Simulation summary

At the r2SCAN+rVV10 level, Zn2Al3Sb3Te2 in Cmc21, orthorhombic shows a shear modulus μ of 28 GPa and a Young's modulus of 73 GPa.
At the r2SCAN meta-GGA level, MgCr3N4 in Cmmm, orthorhombic shows a shear modulus μ of 185 GPa and a Young's modulus of 446 GPa.
According to r2SCAN meta-GGA, Co21Ge2B6 in Fm-3m, cubic has a shear modulus μ of 89 GPa and a Young's modulus of 236 GPa.
According to r2SCAN+rVV10, K2VSbSeS4 in Pnma, orthorhombic has a shear modulus μ of 8 GPa and a Young's modulus of 21 GPa.
According to r2SCAN meta-GGA, NaGaSi2O6 in Pbca, orthorhombic has a shear modulus μ of 78 GPa and a Young's modulus of 196 GPa.
At the r2SCAN meta-GGA level, Ca2Al2Ge2Te in R-3m, rhombohedral shows a shear modulus μ of 41 GPa and a Young's modulus of 99 GPa.
At the r2SCAN meta-GGA level, KSbS2 in P1, triclinic shows a shear modulus μ of 7 GPa and a Young's modulus of 17 GPa.
According to r2SCAN meta-GGA, TaNbWOs in F-43m, cubic has a shear modulus μ of 137 GPa and a Young's modulus of 352 GPa.
At the r2SCAN+rVV10 level, Al16O23 in C2, monoclinic shows a shear modulus μ of 157 GPa and a Young's modulus of 389 GPa.
According to r2SCAN+U, Ni2ThO4 in P4/nmm, tetragonal has a shear modulus μ of 80 GPa and a Young's modulus of 209 GPa.
At the r2SCAN+rVV10 level, Ga2Al2Ge3SiSe4 in R3m shows a shear modulus μ of 24 GPa and a Young's modulus of 59 GPa.
At the r2SCAN meta-GGA level, Sr2YCu3O7 in Pmmm shows a shear modulus μ of 62 GPa and a Young's modulus of 162 GPa.
At the r2SCAN meta-GGA level, Ti2CoNi2Ga in P-3m1, trigonal shows a shear modulus μ of 75 GPa and a Young's modulus of 195 GPa.
According to r2SCAN meta-GGA, Cu3MgCdIn3Si4S16 in P-4, tetragonal has a shear modulus μ of 21 GPa and a Young's modulus of 55 GPa.
At the r2SCAN+rVV10 level, ordered MoTe1.5Se0.5 in P-6m2, hexagonal shows a shear modulus μ of 31 GPa and a Young's modulus of 75 GPa.
According to r2SCAN meta-GGA, KSc2Hf5N8 in R-3m has a shear modulus μ of 130 GPa and a Young's modulus of 319 GPa.